{"compound": "polar o-HfO₂ with 6.25% of the cations replaced by Nd and 1.56% of the O sites left vacant as compensation", "system": "(001)-oriented film at 0% biaxial strain, single Hf₃₀Nd₂O₆₃ special quasirandom structure", "method": "r2SCAN meta-GGA", "remark": "not checked against measurements", "mean static k value at fixed strain": 22.3, "static dielectric constant normal to the film at fixed strain": 23.4, "orientationally averaged ε_∞": 4.67, "low-frequency dielectric constant along [100], the long axis, at constant strain": 19.8, "static dielectric constant along b at fixed strain": 23.8, "static relative permittivity ε_r along the polar c-axis at constant strain": 23.4}
{"compound": "α-cristobalite SiO2(101) with 4.9 OCH3 per nm²", "system": "surface O atom (bonded to C and Si, and to Al of the adsorbate; 0.9 Å below the adsorbate-free surface's top heavy atom) beside reacted AlCl3 (split into AlCl2 (on O) and CH3Cl (with CH3 from the slab, with no bond to the surface)), coverage 0.61 per nm²", "method": "r2SCAN ΔSCF on r2SCAN+rVV10 geometries", "remark": "its lab check passed, but had no case like this; other products may be lower", "O 1s BE (vs. E_vac of the adsorbate-free surface, one-point calibration to experiment) [eV]": 538.85, "O 1s CLS relative to the substrate component [eV]": 1.99, "initial-state component of the O 1s binding energy shift with respect to the substrate line [eV]": 2.04, "final-state term of ΔE_B(O 1s) relative to the substrate peak [eV]": -0.05}